Pd13Al9 (P-3m1), Co substituting for Pd (site 1 of 4), 1 in 26; DFT (r2SCAN); density of states within about 0.4 eV of the Fermi energy: 0.295 states/eV per atom; spin polarisation of the electronic states near the Fermi level: -1.90 %; net magnetic moment of the simulation cell (spin only): 2.031 Bohr magnetons; max. atomic spin moment ms: 2.022 Bohr magnetons
C49 TiSi2 (Cmcm), neutral Ti vacancy, 30-atom cell; revTPSS; density of states within about 0.4 eV of the Fermi energy: 0.282 states/eV per atom